tetragonal MgCrAu6 [P4/mmm, tetragonal]; r2SCAN; theoretical band gap with spin-orbit coupling: 0.00 eV
YPtB4 [I4/mmm]; r2SCAN; theoretical band gap with spin-orbit coupling: 0.00 eV